First-principles data

Q: What does HSE06 give for Cs2SnI6 [Fm-3m]?
A: The calculated band gap is 0.96 eV.